At the GW (G0W0@r2SCAN) level, ordered W<sub>0.75</sub>Mo<sub>0.25</sub>O<sub>3</sub> (space group I4mm) (-2.4% uniaxial strain along [100]) shows an onset of the high-absorption region (α ≥ 10/μm) of 2.442 eV, a power reflection coefficient at 589 nm of 22.31 %, an optical constant n at 589 nm of 2.789, an optical constant n at 193 nm of 1.311 and an extinction coefficient at 193 nm of 1.430.
At the DFT-PBEsol level, cubic perovskite lead metastannate shows an onset of the high-absorption region (α ≥ 10/μm) of 3.415 eV, a power reflection coefficient at 589 nm of 21.35 %, an optical constant n at 589 nm of 2.718, an extinction coefficient at 589 nm of 0.000, an optical constant n at 193 nm of 1.977 and an extinction coefficient at 193 nm of 1.857.